{"formula": "BaSrGa2", "sg": "P4/mmm", "xc": "PET-MAD-S 1.6 (machine-learned potential)", "elastic constant C44 [GPa]": 23.80, "Poisson's ratio (Hill average)": 0.218, "longitudinal speed of sound in a polycrystal [km/s]": 3.561, "transverse speed of sound in a polycrystal [km/s]": 2.138, "elastic Debye temperature [K]": 223.2}
{"formula": "NbMo6", "sg": "R-3m", "xc": "PET-OMat-S (machine-learned potential)", "elastic constant C44 [GPa]": 118.2, "Poisson's ratio (Hill average)": 0.313, "longitudinal speed of sound in a polycrystal [km/s]": 6.155, "transverse speed of sound in a polycrystal [km/s]": 3.212, "elastic Debye temperature [K]": 423.6}
{"formula": "Pt3In4", "sg": "R-3m", "xc": "MACE-MPA-0 (machine-learned potential)", "remark": "doubtful: the cell is unstable against strain in DFT", "elastic constant C44 [GPa]": 22.00, "Poisson's ratio (Hill average)": 0.415, "longitudinal speed of sound in a polycrystal [km/s]": 3.230, "transverse speed of sound in a polycrystal [km/s]": 1.231, "elastic Debye temperature [K]": 153.1}
{"formula": "GeCd2Zn3O6", "sg": "R3", "xc": "PET-OMat-S (machine-learned potential)", "elastic constant C44 [GPa]": 10.84, "Poisson's ratio (Hill average)": 0.395, "longitudinal speed of sound in a polycrystal [km/s]": 4.601, "transverse speed of sound in a polycrystal [km/s]": 1.916, "elastic Debye temperature [K]": 266.4}
{"formula": "Sr2AuCu", "sg": "Fm-3m", "xc": "PBEsol", "elastic constant C44 [GPa]": 20.60, "Drude plasma energy (mean over directions) [eV]": 5.636, "resistivity times mean free path, ρλ (mean over directions) [10⁻¹⁶ Ω m²]": 10.61, "Poisson's ratio (Hill average)": 0.289, "longitudinal speed of sound in a polycrystal [km/s]": 3.068, "transverse speed of sound in a polycrystal [km/s]": 1.672}
{"formula": "MoSiC2", "sg": "R3m", "xc": "PET-MAD-S 1.6 (machine-learned potential)", "elastic constant C44 [GPa]": 81.96, "Poisson's ratio (Hill average)": 0.283, "longitudinal speed of sound in a polycrystal [km/s]": 8.189, "transverse speed of sound in a polycrystal [km/s]": 4.505, "elastic Debye temperature [K]": 662.2}
{"formula": "GaAl4AsSb4", "sg": "R3m", "xc": "PET-MAD-S 1.6 (machine-learned potential)", "elastic constant C44 [GPa]": 26.21, "Poisson's ratio (Hill average)": 0.266, "Vickers hardness (empirical estimate) [GPa]": 4.364, "longitudinal speed of sound in a polycrystal [km/s]": 4.566, "transverse speed of sound in a polycrystal [km/s]": 2.577, "elastic Debye temperature [K]": 280.3}
{"formula": "LaSc2In", "sg": "P4/mmm", "xc": "MACE-MPA-0 (machine-learned potential)", "elastic constant C44 [GPa]": 45.27, "Poisson's ratio (Hill average)": 0.278, "longitudinal speed of sound in a polycrystal [km/s]": 3.717, "transverse speed of sound in a polycrystal [km/s]": 2.061, "elastic Debye temperature [K]": 228.0}
{"formula": "Cd4HgZnSe6", "sg": "P3m1", "xc": "MACE-MPA-0 (machine-learned potential)", "elastic constant C44 [GPa]": 11.84, "Poisson's ratio (Hill average)": 0.348, "longitudinal speed of sound in a polycrystal [km/s]": 3.259, "transverse speed of sound in a polycrystal [km/s]": 1.573, "elastic Debye temperature [K]": 170.8}
{"formula": "InB2P2Sb", "sg": "P3m1", "xc": "PET-MAD-S 1.6 (machine-learned potential)", "elastic constant C44 [GPa]": 51.10, "Poisson's ratio (Hill average)": 0.240, "Vickers hardness (empirical estimate) [GPa]": 8.620, "longitudinal speed of sound in a polycrystal [km/s]": 5.839, "transverse speed of sound in a polycrystal [km/s]": 3.416, "elastic Debye temperature [K]": 429.4}
{"formula": "Nb3Ta4Mo", "sg": "P4/mmm", "xc": "PET-OMat-S (machine-learned potential)", "elastic constant C44 [GPa]": 18.11, "Poisson's ratio (Hill average)": 0.431, "longitudinal speed of sound in a polycrystal [km/s]": 4.184, "transverse speed of sound in a polycrystal [km/s]": 1.452, "elastic Debye temperature [K]": 187.9}
{"formula": "La2PtS", "sg": "R-3m", "xc": "PET-OMat-S (machine-learned potential)", "elastic constant C44 [GPa]": 19.82, "Poisson's ratio (Hill average)": 0.346, "longitudinal speed of sound in a polycrystal [km/s]": 3.447, "transverse speed of sound in a polycrystal [km/s]": 1.672, "elastic Debye temperature [K]": 186.0}
{"formula": "CdHgZn2Se4", "sg": "R3m", "xc": "Stillinger-Weber (force field)", "elastic constant C44 [GPa]": 20.62, "Poisson's ratio (Hill average)": 0.309, "longitudinal speed of sound in a polycrystal [km/s]": 3.885, "transverse speed of sound in a polycrystal [km/s]": 2.042, "elastic Debye temperature [K]": 232.0}
{"formula": "TiTaGe", "sg": "I4/mmm", "xc": "PET-OMat-S (machine-learned potential)", "elastic constant C44 [GPa]": 29.59, "Poisson's ratio (Hill average)": 0.388}
{"formula": "Sc4GaC2Sb", "sg": "P-6m2", "xc": "PBEsol", "elastic constant C44 [GPa]": 56.78, "Poisson's ratio (Hill average)": 0.241, "longitudinal speed of sound in a polycrystal [km/s]": 6.187, "transverse speed of sound in a polycrystal [km/s]": 3.613, "elastic Debye temperature [K]": 462.8}
{"formula": "HfRuFe4", "sg": "F-43m", "xc": "PBEsol", "elastic constant C44 [GPa]": 109.8, "largest spin moment on one atom [μB]": 1.924, "Poisson's ratio (Hill average)": 0.267, "longitudinal speed of sound in a polycrystal [km/s]": 5.251, "transverse speed of sound in a polycrystal [km/s]": 2.958, "elastic Debye temperature [K]": 420.4}